DFT results

titanium antimonide TiSb₂ (I4/mcm) by Eliashberg theory (on r²SCAN's linear response, with PBEsol's spin-orbit correction) => γ (r2SCAN, with SOC correction if any) 1.24 mJ/(mol K²), anisotropic Eliashberg Tc with the r2SCAN functional (incl. SOC correction, if any) 0.0 K, EPC constant λ 0.10, r2SCAN-based isotropic Migdal–Eliashberg critical temperature corrected for spin-orbit interaction where applicable 0.0 K, λ⟨ω²⟩ (r2SCAN, with any SOC correction) 39 meV², ωln 15.1 meV